Within r²SCAN, H at an interstitial site in low-density amorphous InGaZnO₄, ρ = 5.53 g cm⁻³ (charge -1, with H bonded to Zn at 1.67 Å, Ga at 1.80 Å, Zn at 2.19 Å, and 2.35 Å from the nearest O) (remark: a learned potential made the glass; this method's wavenumbers just missed their lab check) is found to have a highest harmonic wavenumber of H of 1697 cm-1 and a Bader charge of H of -0.48 e. an O vacancy holding one H in amorphous In-Zn oxide (In:Zn = 1:1) (charge +1, with H bonded to Zn at 1.86 Å, In at 1.91 Å, Zn at 1.98 Å, and 2.81 Å from the nearest O) was studied in r²SCAN (remark: a learned potential made the glass; this method's wavenumbers just missed their lab check), where its highest harmonic wavenumber of H equals 1224 cm-1 and its Bader charge of H equals -0.45 e. Within r²SCAN, a-In-Ga-O (In:Ga = 1:2) containing an H_i defect (total charge -1, r(H–Ga)₁ = 1.53 Å, r(H–Ga)₂ = 2.08 Å, r(H···O) = 2.26 Å to the nearest O) (remark: a learned potential made the glass; this method's wavenumbers just missed their lab check) is found to have a highest harmonic wavenumber of H of 2068 cm-1 and a Bader charge of H of -0.43 e. interstitial H in amorphous Ga-Zn oxide (Ga:Zn = 1:2) (charge -1, with H bonded to Zn at 1.60 Å, Zn at 1.76 Å, and 2.60 Å from the nearest O) was studied in r²SCAN (remark: a learned potential made the glass; this method's wavenumbers just missed their lab check), where its highest harmonic wavenumber of H equals 1613 cm-1 and its Bader charge of H equals -0.39 e. Within r²SCAN, an O vacancy holding one H in amorphous In-Ga-Zn oxide (In:Ga:Zn = 2:1:3) (charge -1, with H bonded to Zn at 1.70 Å, Zn at 1.80 Å, and 2.71 Å from the nearest O) (remark: a learned potential made the glass; this method's wavenumbers just missed their lab check) is found to have a highest harmonic wavenumber of H of 1369 cm-1 and a Bader charge of H of -0.47 e. Within r²SCAN, one H sitting in an O vacancy of amorphous Ga-Zn oxide having Ga:Zn = 1:1 (Ga–H–Zn bridge in charge state +1, Ga–H 1.63 Å, H–Zn 1.90 Å, min. H···O separation 2.84 Å) (remark: a learned potential made the glass; this method's wavenumbers just missed their lab check) is found to have a highest harmonic wavenumber of H of 1607 cm-1 and a Bader charge of H of -0.44 e. Within r²SCAN, interstitial hydrogen in amorphous indium gallium zinc oxide (In:Ga:Zn = 2:1:1) (Ga–H–In bridge in charge state -1, Ga–H 1.60 Å, H–In 2.14 Å, min. H···O separation 2.54 Å) (remark: a learned potential made the glass; this method's wavenumbers just missed their lab check) is found to have a highest harmonic wavenumber of H of 1733 cm-1 and a Bader charge of H of -0.45 e. an O vacancy holding one H in amorphous In-Ga-Zn oxide (In:Ga:Zn = 5:1:6) (charge +1, with H bonded to In at 1.80 Å, Zn at 1.90 Å, and 2.42 Å from the nearest O) was studied in r²SCAN (remark: a learned potential made the glass; this method's wavenumbers just missed their lab check), where its highest harmonic wavenumber of H equals 1595 cm-1 and its Bader charge of H equals -0.41 e. a-In-Ga-O (In:Ga = 1:1) containing an H_i defect (total charge -1, r(H–Ga)₁ = 1.55 Å, r(H–Ga)₂ = 1.73 Å, r(H···O) = 2.28 Å to the nearest O) was studied in r²SCAN (remark: a learned potential made the glass; this method's wavenumbers just missed their lab check), where its highest harmonic wavenumber of H equals 2140 cm-1 and its Bader charge of H equals -0.44 e. Within r²SCAN, interstitial hydrogen in amorphous indium gallium zinc oxide (In:Ga:Zn = 4:2:3) (Zn–H–In bridge in charge state -1, Zn–H 1.58 Å, H–In 2.01 Å, min. H···O separation 2.60 Å) (remark: a learned potential made the glass; this method's wavenumbers just missed their lab check) is found to have a highest harmonic wavenumber of H of 1748 cm-1 and a Bader charge of H of -0.42 e. Within r²SCAN, an O vacancy holding one H in amorphous In-Zn oxide (In:Zn = 5:1) (charge -1, with H bonded to In at 1.82 Å, In at 1.97 Å, and 2.50 Å from the nearest O) (remark: a learned potential made the glass; this method's wavenumbers just missed their lab check) is found to have a highest harmonic wavenumber of H of 1573 cm-1 and a Bader charge of H of -0.47 e. Within r²SCAN, H_O (one H on an O site) in amorphous In-Ga-Zn oxide with In:Ga:Zn = 3:2:1 (total charge +1, r(H–In)₁ = 1.98 Å, r(H–In)₂ = 2.01 Å, r(H···O) = 2.68 Å to the nearest O) (remark: a learned potential made the glass; this method's wavenumbers just missed their lab check) is found to have a highest harmonic wavenumber of H of 1146 cm-1 and a Bader charge of H of -0.46 e.